{"formula": "gaseous ZrCl3(OMe)", "case": "name: trichloro(methoxo)zirconium", "xc": "binary-encounter-Bethe (BEB) theory on Hartree-Fock orbitals with an ωB97M-V threshold", "remark": "not checked against measurements; Hartree-Fock's electronic state may differ from DFT's", "σ_max (total electron-impact ionization) [Å²]": 16.4, "E(σ_max) for electron-impact ionization [eV]": 77}